DFT results

* CaAgSb in #62, Sr_Ag, at the defect's most favorable μ limit: r2SCAN with HSE06 band edges (remark: further charges may be stable) formation energy with Fermi level at valence band top (charge +1) 1.88 eV, formation energy with Fermi level at valence band top (charge 0) 2.28 eV
* ScHf₂NiIr₂Al₃(011) surface in #38, terminated by Al over HfNiAl, Al and Ir and, on the other side, terminated by Ir over Sc: r²SCAN mean surface energy 2.05 J/m², mean tensile surface stress averaged over directions 0.8 N/m
* YTiGe(001) surface in #139, terminated by Y over Ge: r²SCAN surface energy 0.91 J/m2
* HfTeO₅(110) surface in #15, terminated by O over O, O and Hf, from the bulk band edges: HSE06 electron affinity 4.74 eV
* SnNb₅Se₈(201) surface in #12, terminated by a half layer of Sn over Se: r²SCAN outer atoms move out from slab middle (Sn) -0.80 Å
* Ba₃InSe₄Br in #140, Se_Br, at the defect's most favorable μ limit: r2SCAN+rVV10 with HSE06 band edges formation energy with Fermi level at valence band top (charge +3) -0.29 eV, formation energy with Fermi level at valence band top (charge +2) 0.05 eV, formation energy with Fermi level at valence band top (charge +1) 0.18 eV, formation energy with Fermi level at valence band top (charge 0) 0.63 eV, formation energy with Fermi level at valence band top (charge -1) 1.37 eV
* CdZnSi2As4 in I-4, (110) surface, ending in As over ZnSi, from the bulk band edges: HSE06 ionization energy 5.47 eV
* Ti₆AuGa(110) surface in #200, terminated by a half layer of Ti over 2 Ti and AuGa: r²SCAN moment within spheres of topmost atoms (Ti) 0.93 μB
* Sc2S3 in Fddd: r2SCAN with HSE06 band edges p type limit above valence band 0.70 eV, n type limit below conduction band -0.72 eV
* Ba₂InTaO₆ in #225, V_Ba×, μ_Ba at the Ba-rich limit: r²SCAN unrelaxed formation energy 10.62 eV, change of net moment 2 μB
* ZnV₂O₆ in #60, Li_Zn, at the defect's most favorable μ limit: r2SCAN with HSE06 band edges formation energy with Fermi level in mid gap 0.71 eV
* CaNiSi₂O₆ clinopyroxene(110) surface, terminated by O (out of SiO₂) over SiO (out of SiO₂) and O, from the bulk band edges: r2SCAN+U ionization energy 7.97 eV
* Ba4PdCu in P2/m: r2SCAN+rVV10 formation energy -0.16 eV/atom
* Ba8IrPt2Au in Cmmm, (010) surface, ending in Ba over Ba and Ba4IrPt2Au: r²SCAN work function 2.49 eV
* BaGa₂O₄(101̄0) surface in #182, terminated by Ba₂O₂ over Ga₂O₃, from the bulk band edges: HSE06 electron affinity 1.40 eV
* Cd4Te3Se in Pmm2, Te on Cd's site, site 1a at 0 0 0: r2SCAN+rVV10 with HSE06 band edges (remark: further charges may be stable) emission width at 300 K (electron capture at charge +1) 0.35 eV
* AlCl₃(010) surface in #12, terminated by 2 Cl over Al: r2SCAN+rVV10 filled surface states above valence top 0.90 eV, tensile surface stress averaged over directions 0.1 N/m
* Zr(SeO3)2 in P21/c, (010) surface, ending in O over O, from the bulk band edges: r²SCAN electron affinity 2.76 eV
* Y₆PdTe₂(101) surface in #62, terminated by Y over Y and Y: r2SCAN+rVV10 outer atoms move out from slab middle (Y) -0.08 Å
* Sr₂MgRhO₆(110) surface in #87, terminated by Sr₂O₂ over O, from the bulk band edges: r²SCAN ionization energy 4.50 eV
* CaZr₂TeO₈ in #65, Zr_Te: DD-RSH-CAM (remark: further charges may be stable) transition level above valence band (-1/-2) 2.23 eV, transition level below conduction band (-1/-2) 3.23 eV
* Bi3(TeO6)(BO3) in P63, (10-10) surface, ending in half a plane of O over half a plane of O and O: r²SCAN outer atoms move out from slab middle (O) -0.20 Å
* C₁₀H₁₄Cu₂I₂N₄Se₂ in #14, V_I: r2SCAN+rVV10 with HSE06 band edges unpaired electrons (charge +1) 0.00, unpaired electrons (charge 0) 1, unpaired electrons (charge -1) 0.00
* ScAlCO in #186, Mg_Al, at the defect's most favorable μ limit: r2SCAN with HSE06 band edges (remark: further charges may be stable) formation energy with Fermi level in mid gap 1.22 eV